Computed values

When TaNbNi2Si2 (space group Pmn21) is calculated with r²SCAN+SOC, the N(E) within ~0.4 eV of EF is 0.565 states/eV per atom. We ran HSE06 on Si8Ge3C3Sn2 (space group Pm) (at 4.5 GPa) and found that its N(E) within ~0.4 eV of EF is 0.064 states/eV per atom. When PtPdV6Si4 (space group Pm) (-3% uniaxial strain along [010]) is calculated with mBEEF, the N(E) within ~0.4 eV of EF is 0.700 states/eV per atom. We ran AM05 on Ca2Co2Cu (space group Immm) (spiral order, spins rotating in 120° steps) and found that its N(E) within ~0.4 eV of EF is 1.027 states/eV per atom, its maximum site-projected spin moment is 1.069 Bohr magnetons and its total energy relative to the calculation initialised with parallel magnetic moments is -7.196 meV per Co atom.